Simulation summary

CrRh4IrGa2 (P4/mmm) was studied in DFT (r2SCAN), where its volume equals 13.7 Å³/atom.
IrPm2LiO6 (P2_1/c, monoclinic) was studied in r2SCAN shifted to the HSE06 gap (remark: 4f levels left out), where its computed absorption onset relative to the band gap equals 0.07 eV, its threshold energy for direct absorption of 10 per micrometer equals 1.67 eV, its direct-transition absorption coefficient α(589 nm) equals 17 per μm and its η_max of an ideal 0.5 μm thick solar cell (direct transitions only) equals 27.2 %.
Within DFT (r2SCAN), NbFeSn (F-43m) (remark: metallic, and in good metals electrons carry most of the heat) is found to have a ratio of bulk to shear moduli (K/G) of 1.77, a longitudinal sound velocity of 5.32 km s⁻¹, a vt of 3.02 km s⁻¹, a mean acoustic wave velocity of 3.36 km s⁻¹, a Debye temperature of 380 K and a κL,min of 0.91 W/(m·K).
Within DFT (r2SCAN), FeTaSi (Pnma, orthorhombic) is found to have a d ln M/d ln V of 2.14 and a bulk modulus (K) of 195 GPa.